{"compound": "InGe4SbTe6", "space_group": "P-3m1", "method": "r²SCAN+rVV10", "bulk modulus B0 [GPa]": 41}
{"compound": "Er2S3", "space_group": "Pnma", "method": "r²SCAN", "bulk modulus B0 [GPa]": 88}
{"compound": "MgNb2O4", "space_group": "#9", "method": "r²SCAN", "bulk modulus B0 [GPa]": 171}
{"compound": "Ba2TaAs3", "space_group": "Cmcm", "method": "r²SCAN+rVV10", "bulk modulus B0 [GPa]": 53}